First-principles data

With DFT (r2SCAN), we obtain for a neutral Pt monovacancy (next to 4 Se and 2 Te) in ordered PtSe1.5Te0.5 [Pm, monoclinic] (periodic cell with 24 atoms) (remark: doubtful: the cell, or its vacuum, may be too small for this result) a density of states within about 0.4 eV of the Fermi level of 0.326 states/eV per atom.

Calculations on Na2ScSbSe2S2 [P2/m] with DFT (PBEsol) yield a mean electronic relative permittivity of 8.732 and a long-wavelength refractive index (mean over directions) of 2.955.

With hybrid DFT (HSE06), we obtain for CaMg6Y2 (11-20) [P6/mmm, hexagonal] (t_film = 13.5 Å) a calculated band gap of 0.00 eV.

With MACE-MPA-0 (machine-learned potential), we obtain for Ta5W4Pt [P4/mmm, tetragonal] a lowest optical phonon at the zone centre (negative if imaginary) of 44.15 cm⁻¹.

With hybrid DFT (HSE06), we obtain for LiAuHg4In2S8 [Pm, monoclinic] a calculated band gap of 1.67 eV.

Calculations on an I substitutional on Se in zinc-blende beryllium selenide (6.25% I doping) with hybrid DFT (HSE06) yield a calculated widest gap near the Fermi level of 3.071 eV and a calculated gap between filled and empty levels of 0.000 eV. In experiments on undoped BeSe (F-43m), the band gap is 4.2 eV.

With DFT (r2SCAN), we obtain for an As substitutional on Si in Sc2Fe3Si [P6_3/mmc, hexagonal] (1 out of 6) a density of states within about 0.4 eV of the Fermi level of 0.692 states/eV per atom, a spin polarisation near the Fermi level of -39.85 %, a net spin moment of the cell of 31.52 μB and a largest spin moment on one atom of 2.426 μB.

Calculations on CsRbO [R3m] with DFT (PBEsol) yield a bulk modulus of 6 GPa.